Calculated properties

Task: estimate the r2SCAN result for ErAgPb (P-62m, hexagonal).
Answer: Ag-site Vzz -0.84 ×10²¹ V/m² and electric field gradient asymmetry η at the silver nucleus 0.03